Calculated properties

crystal	space group	theory	result
tetragonal Hg1 Mo1 O4	I4_1/a, tetragonal	HSE06	calculated smallest direct band-gap energy Eg,dir 3.18 eV
SrCa(O2)2	C2/m	HSE06	calculated smallest direct band-gap energy Eg,dir 4.87 eV
orthorhombic Au1 Bi1 Na2	Cmcm, orthorhombic	HSE06	calculated smallest direct band-gap energy Eg,dir 0.67 eV; calculated Eg^SOC 0.41 eV
monoclinic C1 Cs1 F1 O2	P2_1/m, monoclinic	HSE06	calculated smallest direct band-gap energy Eg,dir 6.91 eV
trigonal Br1 Ca6 H2 N3	P-3m1, trigonal	HSE06	calculated smallest direct band-gap energy Eg,dir 3.11 eV
orthorhombic Al1 N1 O1 Zn1	Pmn2_1, orthorhombic	HSE06	calculated smallest direct band-gap energy Eg,dir 3.65 eV
orthorhombic Ag1 Sb1 Te1	Pnma, orthorhombic	HSE06	calculated smallest direct band-gap energy Eg,dir 0.15 eV
tetragonal Mg1 N2 Zr1	I4_1/amd, tetragonal	HSE06	calculated smallest direct band-gap energy Eg,dir 1.60 eV; calculated Eg^SOC 1.57 eV